Calculations on U4ZrC3 (R-3m) with PBE yield an energy of formation of -0.34 eV per atom.
With PBEsol, we obtain for BaV<sub>2</sub>As<sub>2</sub> (I4/mmm) an energy of formation of -0.71 eV per atom.
With r2SCAN+rVV10, we obtain for TiTeI (C2/m) an energy of formation of -0.90 eV per atom.
With PBE, we obtain for WB2 (Imma) an energy of formation of -0.08 eV per atom.
Calculations on Lu<sub>2</sub>ZrO<sub>5</sub> (C2/m) with r2SCAN yield an energy of formation of -3.67 eV per atom.
Calculations on thionyl dichloride (Cm) with r2SCAN+D4 yield an energy of formation of -0.68 eV per atom.
Calculations on Cs<sub>2</sub>PtHg (Fm-3m) with r2SCAN+rVV10 yield an energy of formation of -0.05 eV per atom.
With PBEsol, we obtain for TlCo<sub>2</sub>Te<sub>2</sub> (I4/mmm) an energy of formation of -0.05 eV per atom.
With r2SCAN, we obtain for LiCu<sub>3</sub>Ti<sub>2</sub>O<sub>6</sub> (C2/m) an energy of formation of -2.16 eV per atom.
With r2SCAN, we obtain for MnCoNiAs (P4/nmm) an energy of formation of -0.18 eV per atom.
Calculations on FeO (Immm) with r2SCAN+U+rVV10 yield an energy of formation of -1.43 eV per atom. Experimentally, FeO (wüstite, Fm-3m) has a formation enthalpy of -272 kJ/mol, or -1.41 eV/atom (298.15 K, actual composition about Fe0.95O).
Calculations on Rb2NaOsO6 (P4mm) with r2SCAN yield an energy of formation of -1.33 eV per atom.
Calculations on W<sub>3</sub>TeSe<sub>2</sub>S<sub>3</sub> (Cmc2<sub>1</sub>) with r2SCAN+rVV10 yield an energy of formation of -0.67 eV per atom.
With r2SCAN, we obtain for Cs3Mn2AuO4 (Pmna) an energy of formation of -1.48 eV per atom.
With r2SCAN, we obtain for U<sub>9</sub>B<sub>2</sub>N<sub>9</sub> (C2/m) an energy of formation of -1.42 eV per atom.
With r2SCAN, we obtain for Ti<sub>3</sub>V<sub>2</sub>Sn<sub>3</sub> (P6<sub>3</sub>/mcm) an energy of formation of -0.29 eV per atom.
With r2SCAN, we obtain for Tl2BeBr4 (P42/mcm) an energy of formation of -1.05 eV per atom.
With HSE06+D3, we obtain for calcium hydride bromide (P4/nmm) an energy of formation of -1.54 eV per atom.
Calculations on NaAl(CN<sub>2</sub>)<sub>2</sub> (R-3m) with HSE06 yield an energy of formation of -0.42 eV per atom.
With r2SCAN, we obtain for KMo<sub>2</sub>O<sub>6</sub> (P4/mmm) an energy of formation of -2.15 eV per atom.
With r2SCAN, we obtain for calcium chloride hydroxide (P6<sub>3</sub>mc) an energy of formation of -2.35 eV per atom.
With r2SCAN+rVV10, we obtain for Li<sub>2</sub>MnSe<sub>2</sub> (Ibam) an energy of formation of -1.19 eV per atom.
With r2SCAN, we obtain for LuFeNi<sub>4</sub> (F-43m) an energy of formation of -0.21 eV per atom.
Calculations on barium thorate (R-3c) with r2SCAN yield an energy of formation of -3.63 eV per atom.
Calculations on SrSbAs (P2<sub>1</sub>/m) with r2SCAN+rVV10 yield an energy of formation of -0.89 eV per atom.
Calculations on TaRh<sub>3</sub>H (Pm-3m) with PBE yield an energy of formation of -0.48 eV per atom.
With r2SCAN+U, we obtain for GdMnO<sub>4</sub> (P4/nmm) an energy of formation of -2.32 eV per atom.
With r2SCAN+D3, we obtain for changchengite (BiIrS) an energy of formation of -0.38 eV per atom.
Calculations on KCu2MnO6 (Cmcm) with r2SCAN+U yield an energy of formation of -1.19 eV per atom.
Calculations on CsAlSn<sub>2</sub>Te<sub>6</sub> (P1) with HSEsol yield an energy of formation of -0.50 eV per atom.
Calculations on U<sub>4</sub>Os<sub>7</sub>Ge<sub>6</sub> (Im-3m) with r2SCAN yield an energy of formation of -0.43 eV per atom.
Calculations on YTeI (Pmmn) with rev-vdW-DF2 yield an energy of formation of -1.44 eV per atom.